r2SCAN predicts that LaMoN3 (C2/c) has an ε_elec from r2SCAN of 7.18.
r²SCAN+D3, for its lowest face gives CNCl (Pmmn) a surface energy of 0.08 J m⁻² and an ionization potential of the surface of 8.00 eV.
r2SCAN gives V6ZnSn (P4/mmm) a site magnetic moment (max.) of 1.90 Bohr magnetons, a volume magnetization μ0M of 0.00 T and an energy of the lowest non-ferromagnetic order relative to the ferromagnetic state of -233 meV per magnetic atom.
r2SCAN gives GeO2 (Fd-3m) a magnetization M of 0.00 Bohr magnetons per atom.
r2SCAN gives Th2TcCo3 (C2/m) a calculated band gap Eg of 0.00 eV.
r2SCAN gives HfCrAs (P-62m) a density ρ of 10.36 g/cm^3, a formation energy with respect to competing phases of 130 meV/atom, a cohesive energy of 4.88 eV/atom and a N(EF) of 0.63 per eV per atom.
r2SCAN predicts that Ru2SiO6 (R-3) has a density ρ of 5.25 g/cm^3, a formation energy with respect to competing phases of 304 meV/atom and a cohesive energy of 5.31 eV/atom.
r²SCAN+U gives NiFe3O5F (C2) a volume per atom of 10.3 A^3/atom.